Simulation summary

gas-phase dissociative ionization e⁻ + SnMe3(CH2tBu) → SnMe2(CH2tBu) + CH3⁺ + 2 e⁻; r2SCAN-D4//ωB97X-D3(BJ) (remark: not checked against measurements); thermochemical threshold energy at 0 K 12.81 eV
Ru(chd)(CO)3 adsorbed on Al-terminated RuAl(100) precovered with 14.9 Al per nm², 1.61 nm² cell, chd: 1,3-cyclohexadiene; r2SCAN+rVV10//rev-vdW-DF2 (remark: the same calculation in rev-vdW-DF2 missed its lab check on clean surfaces; the surface itself rearranges; the layer is metastable; it binds differently on the clean surface); change in adsorption energy from the clean surface (positive if weaker) -0.11 eV